Calculated properties

2H-WS2 (P63/mmc), Au on W's site | DD-RSH-CAM | dNN(Au–S) at q = -2 2.36 angstrom | displacement of Au from the lattice site in charge state -2 0.48 angstrom